First-principles data

La2PdAl (space group R3m) / r2SCAN / shortest Pd–Al bond length: 2.68 Å / shortest La–Pd bond length: 3.12 Å / shortest La–Al bond length: 3.15 Å
orthorhombic ordered W₀.₃₇₅Mo₀.₆₂₅ (space group Amm2, no. 38) / r2SCAN / Mo–Mo nearest-neighbor distance: 2.73 Å / shortest W–Mo bond length: 2.73 Å
AgSbF6 (space group Fm-3m) / r2SCAN / shortest Sb–F bond length: 1.90 Å / shortest Ag–F bond length: 2.42 Å
tetragonal ordered CeCd₀.₅Zn₀.₅AsO (space group P4̄m2, no. 115) / r2SCAN / shortest Ce–O bond length: 2.37 Å / shortest Cd–As bond length: 2.66 Å / shortest Zn–As bond length: 2.66 Å
tetragonal Ag₅CuBr₈ (space group I4̄, no. 82) / r2SCAN+U+rVV10 / shortest Cu–Br bond length: 2.45 Å / shortest Ag–Br bond length: 2.70 Å
hexagonal Zr₂PdPtAl₂ (space group P6̄m2, no. 187) / r2SCAN / shortest Pd–Al bond length: 2.62 Å / shortest Pt–Al bond length: 2.62 Å / Zr–Zr nearest-neighbor distance: 2.88 Å
monoclinic Mg₂RhSn₂ (space group C2/m, no. 12) / r2SCAN / shortest Rh–Sn bond length: 2.62 Å / shortest Mg–Rh bond length: 2.82 Å
monoclinic Y₃Ni₄Sn₂ (space group C2/m, no. 12) / r2SCAN / Ni–Ni nearest-neighbor distance: 2.40 Å / shortest Ni–Sn bond length: 2.54 Å / shortest Y–Ni bond length: 2.78 Å